Calculated properties

Calculations on Ga$_{4}$Te$_{3}$ (Pnnm) with r2SCAN+rVV10 yield an elastic constant C$_{11}$ of 87.5 GPa, an elastic constant C$_{12}$ of 9.1 GPa, an elastic constant C$_{13}$ of 15.3 GPa, an elastic constant C$_{22}$ of 42.4 GPa, an elastic constant C$_{23}$ of 35.8 GPa and an elastic constant C$_{33}$ of 84.7 GPa.